[DFT (r2SCAN)] polar orthorhombic (Pca21) Hf0.5Zr0.5O2 with Te on 12.5% of the cation sites, stress-free, one quasi-random Hf14Zr14Te4O64 cell, single domain, axis 1 the long one and 3 along the polarization as counted from fluorite (remark: not checked against measurements): stiffness coefficient C44 = 90 GPa, stiffness coefficient C55 = 88 GPa, stiffness coefficient C66 = 107 GPa
[scalar-relativistic r²SCAN] an isolated pair of neutral K and Ru atoms, lowest electronic state found: highest occupied orbital eigenvalue εH at 2 Å = -3.08 eV, highest occupied orbital eigenvalue εH at 2.2 Å = -2.60 eV, highest occupied orbital eigenvalue εH at 2.4 Å = -3.36 eV, highest occupied orbital eigenvalue εH at 2.6 Å = -3.31 eV
[transition-state theory with Eckart tunneling on ωB97M-V//ωB97X-D3(BJ) (ωB97X-V for some structures)] metathesis reaction MoOF4 + Si2H6 → MoH(O)F3 + SiH3SiH2F in the gas phase (remark: not checked against measurements): log10 of the reaction efficiency k/k_coll at 100 °C in the high-pressure limit = -15.7, log10 of the reaction efficiency k/k_coll at 200 °C in the high-pressure limit = -13.4, log10 of the reaction efficiency k/k_coll at 300 °C in the high-pressure limit = -11.8, log10 of the reaction efficiency k/k_coll at 400 °C in the high-pressure limit = -10.8
[PBE0-D3(BJ)] gas-phase reaction PdCp2 + H2O → PdCp(OH) + CpH (remark: not checked against measurements; a ground state's spin is unsure): reaction enthalpy ΔHr at T = 298 K = 127.8 kJ mol⁻¹, ΔS of reaction at T = 298 K and p = 1 bar = 36 J/(mol K)
[transition-state theory on rev-vdW-DF2//r²SCAN+rVV10] a-TiO2 (4.1 OH/nm²), reaction [C6H6N]* + MoCl5 → Cl* + [C6H6N]MoCl4 at a full inhibitor layer of aniline (bound by aniline + OH* → C6H6N* + H2O; 2.7 per nm²), lateral cell area 1.46 nm², under 10 Pa of gas (remark: not checked against measurements; from a constrained structure, not a true saddle; in the adsorbed product the ligand only bridges to the surface; one patch of a glass that a learned potential made; the products lie above the transition state; with estimated vibrations): log10 of the backward rate constant (s⁻¹) at 400 °C = 11.7
[ωB97X-D3(BJ)] gaseous Bi(OH)3, name: trihydroxobismuth: Bi–O distance (center to ligand) = 2.049 Å, angle subtended at Bi by two O atoms = 95 deg
[PBEsol (partly with r²SCAN force constants) + T-matrix and Boltzmann transport] 4H-SiC (space group P63mc), Zr on C's site, 4H polytype, quasi-cubic (k) C site, charge +1, 1 unpaired electron, Zr relaxed off the site, no free-carrier scattering, 1e20 defects/cm³ (remark: the same calculation in r2SCAN missed its lab check on dopants that give free carriers; the defect's scattering is probably a little low; leaves out scattering by the defect's spin or reorientation; from a small supercell, whose images affect the defect strongly): mean phonon relaxation rate due to defect scattering at 2 THz = 1.4 ns⁻¹, mean phonon relaxation rate due to defect scattering at 3 THz = 13 ns⁻¹, mean phonon relaxation rate due to defect scattering at 4 THz = 280 ns⁻¹, mean phonon relaxation rate due to defect scattering at 6 THz = 200 ns⁻¹, mean phonon relaxation rate due to defect scattering at 8 THz = 230 ns⁻¹, mean phonon relaxation rate due to defect scattering at 12 THz = 250 ns⁻¹
[HSE06 on r²SCAN geometries] amorphous 1:3:2 indium-gallium-zinc oxide, O atom (bonded to 2 Ga and 1 Zn; 3.80 Å from the defect) at interstitial H (charge -1; as a hydroxyl; nearest metals Ga at 2.3 Å, Zn at 2.6 Å, Ga at 2.7 Å, Zn at 2.9 Å and Zn at 3.3 Å) (remark: such values missed their lab check; a learned potential made the glass; metals trap two of the electrons, and in HSE06 such forms are almost never as stable as charge +1): NQCC C_Q for ¹⁷O = 4.74 MHz